Simulation summary

Crystal & Symmetry & System & Method & Remark & Highest zone-center phonon [cm-1] \\
\hline
rhombohedral K$_3$TaSeTe$_3$ & R3m & +1.6% uniaxial strain along [1-100] & DFT-PBEsol & without LO-TO splitting & 278 \\
tetragonal Al$_4$AsTe$_3$ & I4/mmm & - & optPBE-vdW & without LO-TO splitting & 210 \\